First-principles data

Crystal, Symmetry, System, Functional, Remark, Result
GaBNAs, "P3m1, #156", at 1.5 GPa, LDA, -, average DOS within approximately ±0.2 eV of the Fermi level 0.197 states/eV per atom
WMo, "Cmmm, #65", -3.6% biaxial strain in the (001) plane, PBE, -, average DOS within approximately ±0.2 eV of the Fermi level 0.566 states/eV per atom; strain energy per atom 68.45 meV atom⁻¹; direction-averaged in-plane stress σip (positive for tension) -20.15 GPa
In2GaS4, "P3m1, #156", -, PBE+D3(BJ), -, average DOS within approximately ±0.2 eV of the Fermi level 0.425 states/eV per atom
AlCu3, "Pmm2, #25", on the lattice of NiCu3, PBEsol, -, average DOS within approximately ±0.2 eV of the Fermi level 0.293 states/eV per atom; unscreened plasma energy averaged over polarisation directions 7.587 eV; orientation-averaged ρλ product 8.278 10⁻¹⁶ Ω m²
Zn3CTe, "Pmmm, #47", at 8 GPa, PBEsol+SOC, -, average DOS within approximately ±0.2 eV of the Fermi level 0.204 states/eV per atom
In5AgTe3, "P-62m, #189", -, PBE, -, average DOS within approximately ±0.2 eV of the Fermi level 0.359 states/eV per atom
CrB-type CaSi, "Cmcm, #63", at 8 GPa, LDA, -, average DOS within approximately ±0.2 eV of the Fermi level 0.457 states/eV per atom
CoNbSi2, Pmmm, on the lattice of CoVSi2, r2SCAN, -, average DOS within approximately ±0.2 eV of the Fermi level 0.524 states/eV per atom; average Fermi velocity 3.342 10⁵ m/s; largest atomic spin magnetic moment 0.000 Bohr magnetons
β-tin Ge, I41/amd, -, vdW-DF-cx, -, average DOS within approximately ±0.2 eV of the Fermi level 0.401 states/eV per atom; average Fermi velocity 13.41 10⁵ m/s
RuNiGe4, "R-3m, #166", +2% uniaxial strain along [11-20], r2SCAN, -, average DOS within approximately ±0.2 eV of the Fermi level 0.435 states/eV per atom
MoTaS4, P-6m2, on the lattice of MoReS4, LDA, -, average DOS within approximately ±0.2 eV of the Fermi level 0.391 states/eV per atom
Si3CGe2, "Imm2, #44", "+4.5% biaxial strain in the (001) plane, other dimensions held", PBE, -, average DOS within approximately ±0.2 eV of the Fermi level 0.079 states/eV per atom
B8 AlAs, -, -, revTPSS, -, average DOS within approximately ±0.2 eV of the Fermi level 0.187 states/eV per atom; average Fermi velocity 6.468 10⁵ m/s; energy difference ΔE with respect to the wurtzite phase 167.2 meV atom⁻¹
Ta4CN2, "I4/mmm, #139", -, LAK, -, average DOS within approximately ±0.2 eV of the Fermi level 0.387 states/eV per atom
YNbCoAu, Amm2, at 12 GPa, rSCAN, -, average DOS within approximately ±0.2 eV of the Fermi level 0.468 states/eV per atom; average Fermi velocity 3.748 10⁵ m/s
Pd4Se, "P-421c, #114", +0.5% biaxial strain in the (001) plane, LAK, -, average DOS within approximately ±0.2 eV of the Fermi level 0.460 states/eV per atom
Pt2Al3, "P-3m1, #164", -, PBE, -, "average DOS within approximately ±0.2 eV of the Fermi level 0.177 states/eV per atom; unscreened plasma energy averaged over polarisation directions 5.403 eV; basal-plane Drude plasma energy ħω_p 5.897 eV; intraband plasma frequency ωp (E ∥ c) 4.246 eV; orientation-averaged ρλ product 17.14 10⁻¹⁶ Ω m²; bulk resistivity × MFP, basal plane 14.39 10⁻¹⁶ Ω m²"
BiP3Se2Te4, "Imm2, #44", -, r2SCAN, -, average DOS within approximately ±0.2 eV of the Fermi level 0.459 states/eV per atom
AgCu5Sn2, "Pm, #6", -, LDA (VWN), -, average DOS within approximately ±0.2 eV of the Fermi level 0.264 states/eV per atom
HfTiN2, "P4/mmm, #123", +1% biaxial strain in the (100) plane, revPBE, -, average DOS within approximately ±0.2 eV of the Fermi level 0.405 states/eV per atom; average Fermi velocity 7.431 10⁵ m/s
Ni3Sn4, "C2/m, #12", +1.6% biaxial strain in the (010) plane, revPBE, -, average DOS within approximately ±0.2 eV of the Fermi level 0.396 states/eV per atom
ZrYAg6, "R-3m, #166", on the lattice of ErYAg6, PBEsol, -, average DOS within approximately ±0.2 eV of the Fermi level 0.798 states/eV per atom
δ-WN, P-6m2, -, r2SCAN, "doubtful: the k-mesh, or the interpolation on it, may be too coarse", average DOS within approximately ±0.2 eV of the Fermi level 0.493 states/eV per atom
B2 DyAl, -, -, PBE, -, average DOS within approximately ±0.2 eV of the Fermi level 7.428 states/eV per atom; average Fermi velocity 0.414 10⁵ m/s; spin polarization near the Fermi level -94.83 %; largest atomic spin magnetic moment 4.760 Bohr magnetons